compound	system	method	remark	result
bare Si(001)-(2×1) surface, biaxial strain +3.0%	reaction Ga (second layer) + Si (top layer) → Ga (top layer) + Si (second layer) (direct exchange between the top two layers; the two bonded atoms swap places directly, with no adatom or vacancy to help), 2.51 nm² slab cell	r²SCAN+rVV10	not checked against measurements; a bare dimer is flat rather than buckled in some state; a structure isn't fully relaxed; its electronic state is in doubt; on this stretched face a flat dimer may be lower; other bonds change too	activation energy barrier (Ea) 1.71 eV; activation energy for the back reaction 2.25 eV
chlorine-terminated Si(001)-2×1 surface, in-plane strain +1.5% (positive = tensile)	reaction GeH4(g) + Cl* → H* + GeH3Cl(g) (exchange with a surface group; the two bonds swap partners) at a surface Si atom, 2.44 nm² slab cell	r²SCAN+rVV10	not checked against measurements	activation energy from the adsorbed state 1.59 eV; transition-state energy relative to the separated reactants 1.46 eV; reverse barrier from the adsorbed products 1.28 eV; energetic span of the reaction path, desorption included (largest rise from any state to a later one) 1.59 eV
F-terminated m-HfO2(-111) (18.3 F nm⁻²)	ligand transfer F* + NbCl5 → Cl* + NbFCl4, which hands Cl to a top Hf atom (originally bonded to 5 F and 3 O), lateral cell area of 1.31 nm²	rev-vdW-DF2//r²SCAN+rVV10	r2SCAN+rVV10 missed its lab check on barriers; a higher saddle may lie on the way; the starting site has a lower form; the surface is metastable, as it has a lower form	activation energy from the adsorbed state 0.74 eV; transition-state energy relative to the separated reactants 0.21 eV; reverse barrier from the adsorbed products 0.94 eV
clean tungsten (110) surface	reaction C4H7O* + H2 → butanal + H* at a full inhibitor layer of butanal (bound by butanal → C4H7O* + ½ H2; 4.0 per nm²), lateral cell area: 1.48 nm²	RPBE//r²SCAN+rVV10	r2SCAN+rVV10 missed its lab check on layers' densities and losses; a lower path may exist; the saddle may be that of another motion	activation barrier from the adsorbed state 1.33 eV; transition-state energy relative to the separated reactants 1.45 eV
adsorbate-free GaN(10-10)	reaction AlCl3(g) → AlCl2* + Cl* (dissociative adsorption; AlCl2 goes to the N atom and Cl to the Ga atom) at two top atoms that surface each other across a trough (bare Ga and bare N), 1.32 nm² slab cell	RPBE//r²SCAN+rVV10	r2SCAN+rVV10 missed its lab check on barriers	activation energy from the adsorbed state 0.19 eV; transition-state energy relative to the separated reactants -1.82 eV; reverse reaction barrier measured from an intermediate 0.14 eV
a-Si3N4 with 4.3 NH2/nm² and 4.3 NH/nm²	reaction NH2* + PhCOOH → C7H5O2* + NH3 (PhCOOH = benzoic acid), lateral cell area: 1.16 nm²	r²SCAN+rVV10	this method missed its lab check on barriers; its edge-sharing tetrahedra may be unusually reactive; one patch of a glass that a learned potential made; the slab has a lower form	activation barrier from the adsorbed state 0.90 eV; transition-state energy relative to the separated reactants -0.27 eV
clean ruthenium (0001) surface	reaction CHO2* → CHO* + O* at a full inhibitor layer of HCOOH (bound by HCOOH → CHO2* + ½ H2; 7.6 per nm²), lateral cell area: 1.57 nm²	optB88-vdW//r²SCAN+rVV10	r2SCAN+rVV10 missed its lab check on layers' densities and losses; a higher saddle may lie on the way	kinetic barrier 1.97 eV
chlorine-terminated Ge(111) surface	reaction SiH3(g) + Cl* → SiH3Cl(g) (abstraction by a radical) at a surface Ge atom, 1.25 nm² slab cell	rev-vdW-DF2//r²SCAN+rVV10	r2SCAN+rVV10 missed its lab check on barriers	activation energy from the adsorbed state 0.00 eV; transition-state energy relative to the separated reactants -0.15 eV
bare rutile TiO2(110)	ligand transfer O* + SOCl2 → O-SOCl* + Cl*, which hands Cl to a top Ti atom (originally bonded to 5 O), 1.15 nm² cell	r²SCAN+rVV10	not checked against measurements; sensitive to the slab's thickness	activation energy from the adsorbed state 0.24 eV; transition-state energy relative to the separated reactants -0.80 eV; energy barrier for the back reaction 1.31 eV; overall activation energy, taken as the largest climb from any state to a later one 0.24 eV
α-cristobalite SiO2(101) with 4.9 single silanols per nm²	reaction B-O-H* + Hf(NMe2)4 → B-O-Hf(NMe2)3* + HNMe2 (next cycle's ligand exchange; following O-H* + BCl3 → O-BCl2* + HCl and then O-BCl2* + H2O → O-BCl(OH)* + HCl and then O-BCl(OH)* + H2O → O-B(OH)2* + HCl; the grafted B is bonded to one O of the surface), 1.63 nm² cell	r²SCAN+rVV10	this method missed its lab check on barriers; a lower path may exist	activation energy from the adsorbed state 0.52 eV; transition-state energy relative to the separated reactants -1.43 eV; reverse barrier from the adsorbed products 1.31 eV; energetic span of the reaction path, desorption included (largest rise from any state to a later one) 1.59 eV
bare (001) surface of monoclinic ZrO2	etch step HF(g) → F (on 1 Zr) + H (on 1 O) (HF splitting its H-F bond, starting over Zr and O), periodic slab with a lateral area of 1.07 nm²	r²SCAN+rVV10	not checked against measurements; no saddle was found; the surface is metastable, as it has a lower form	activation energy Ea referenced to the path's starting point 0.00 eV
ZnO(10-10) (wurtzite, P6_3mc, bare surface)	etch step *OH + *OH → *O + H2O(g) (H2O forming from OH and a neighbouring OH; once the site has reacted with 2 HCl), lateral cell area of 1.34 nm²	r²SCAN+rVV10	not checked against measurements; the initial surface may have a lower form	forward activation energy 1.94 eV; reverse barrier from the adsorbed products 0.90 eV